Simulation summary

Rh2Pt4In7Sn (space group Pm), +1.6% uniaxial deformation along [100] by PET-MAD-S 1.6 (machine-learned potential) => atomic volume 21.0 A^3/atom
Sr2Zn3Al5 (space group P-4m2), +1.5% biaxial strain in the (110) plane by PET-OMAD-S (machine-learned potential) => atomic volume 20.9 A^3/atom
Sr4Ag3Ga (space group Pmm2) by r2SCAN+SOC => atomic volume 31.5 A^3/atom
Cd2BiPO6 (space group Cmc21) by DFT (PBEsol) => atomic volume 13.4 A^3/atom